Computed values

We ran r2SCAN on GeKTe5Tl (I4/mcm) and found that its total magnetic moment per atom is 0.00 Bohr magnetons per atom. When CdCu2S2Se2Sn (C2) is calculated with r2SCAN, the volume is 22.8 A^3/atom. We ran r²SCAN+rVV10 on the (101) face of Cd2KSb2 (P4/nmm) and found that its workfunction is 3.17 eV. We ran HSE06 on TiVI6 (R3) and found that its calculated smallest direct gap is 1.34 eV and its calculated electronic band gap E_g with SOC included is 1.28 eV.